DFT results

Q: What does r2SCAN+rVV10//rev-vdW-DF2 give for the surface reaction SiIN(C(CH3)(NCH(CH3)2))(CH(CH3)2)(ads) → SiN(C(CH3)(NCH(CH3)2))(CH(CH3)2)(ads) + I(ads) on NiSi(111) with Ni/Si termination (remark: the same calculation in rev-vdW-DF2 missed its lab check; the surface itself rearranges; the saddle has no imaginary mode on a rigid slab)?
A: The activation energy (E_a) relative to the adsorbed reactant state is 0.21 eV.

Task: estimate the r2SCAN+rVV10//rev-vdW-DF2 result for the H-elimination step cyclo[CH2CH2CH2CH2CH2CH]* → cyclo[CH2CH2CH2CH2CHCH]* + H* on an Co(0001) slab (remark: the same calculation in rev-vdW-DF2 missed its lab check).
Answer: activation energy (E_a) relative to the adsorbed reactant state 0.27 eV

Task: estimate the r2SCAN+rVV10//rev-vdW-DF2 result for the reaction Al(dmap)(CH3)* → Al(dmap)* + CH3* on Ni(111) (dmap: 1-dimethylamino-2-propoxide) (remark: the same calculation in rev-vdW-DF2 missed its lab check).
Answer: activation energy (E_a) relative to the adsorbed reactant state 0.45 eV

Task: estimate the optB88-vdW//rev-vdW-DF2 result for the reaction MoO((CH3)3CN)* → MoO* + (CH3)3CN* on Mo(111) (remark: the same calculation in rev-vdW-DF2 missed its lab check).
Answer: activation energy (E_a) relative to the adsorbed reactant state 1.18 eV